a-Si$_{23}$B$_{10}$Li$_{4.1}$O$_{63}$ by r2SCAN with HSE06's shift (remark: a learned potential made the glass) -> calculated Tauc gap 7.83 eV, refractive index at 633 nm 1.492
CoTaB amorphous alloy (atomic ratio Co:Ta:B = 71:5:24) by DFT-r2SCAN (remark: a learned potential made the glass) -> density 9.040 g/cm³, mean coordination 12.1, mean bond length 2.407 Å, formation energy -0.0154 eV/atom
a-InGeSe (atomic ratio In:Ge:Se = 17:23:60) by r2SCAN with HSE06's shift (remark: a learned potential made the glass; this method failed a lab check: Tauc gap, between like materials) -> calculated Tauc gap 1.30 eV
a-SiB$_{0.109}$N$_{1.065}$ (2.811 g/cm3) by DFT-r2SCAN (remark: a learned potential made the glass) -> static dielectric constant 10.0
a-Zr$_{12.2}$Ta$_{10.2}$La$_{7.9}$Si$_{2.6}$O$_{67.1}$ by r2SCAN with HSE06's shift (remark: a learned potential made the glass) -> calculated Tauc gap 5.07 eV, refractive index at 633 nm 2.063
a-SiC:H (73 at.% Si, 20 at.% C and 7 at.% H, 2.239 g/cm3) by r2SCAN+rVV10 (remark: a learned potential made the glass) -> Young's modulus 118 GPa, mean bond length 2.189 Å, formation energy 0.273 eV/atom, pressure -4.4 GPa
amorphous Si50Ca32Mg18 oxynitride with 47% N by r2SCAN+rVV10 (remark: a learned potential made the glass) -> density 2.921 g/cm³, Young's modulus 115 GPa, mean coordination of the cations 4.70, mean bond length 2.053 Å, formation energy -2.24 eV/atom
a-Al$_{30.2}$Mg$_{7.3}$Hf$_{3.3}$O$_{59.2}$ by r2SCAN+rVV10 (remark: a learned potential made the glass) -> density 3.817 g/cm³, Young's modulus 147 GPa, mean coordination of the cations 4.74, mean bond length 1.882 Å, formation energy -3.23 eV/atom